Simulation summary

Formula  Symmetry  Functional  Calculated least direct gap [eV]
tetragonal Bi2EuMgRb2  P-4m2  HSE06 hybrid DFT  1.10
CrVO3  R3c  HSE06 hybrid DFT  3.06